{"formula": "Na₂TeO₃", "sg": "P2₁/c, monoclinic", "xc": "r²SCAN+rVV10", "density [g/cm³]": 4.30, "cohesive energy [eV/atom]": 3.86}
{"formula": "MgGaAl", "sg": "I41/amd", "xc": "r2SCAN", "density [g/cm³]": 3.76, "energy above competing phases [meV/atom]": 78, "cohesive energy [eV/atom]": 2.75, "states at Fermi level [per eV per atom]": 0.38}
{"formula": "Bi₂Pd", "sg": "I4/mcm, tetragonal", "xc": "r²SCAN+rVV10", "density [g/cm³]": 12.05, "cohesive energy [eV/atom]": 3.34, "states at Fermi level [per eV per atom]": 0.445, "experiment": "Bi2Pd (froodite, C2/m): density 11.5 g/cm³ (synthetic, measured)"}
{"formula": "Ge2Sb2Te5", "sg": "Cm", "xc": "r²SCAN+D4", "density [g/cm³]": 6.15, "experiment": "Ge2Sb2Te5 (trigonal, P-3m1): density 6.441 g/cm³ (X-ray density)"}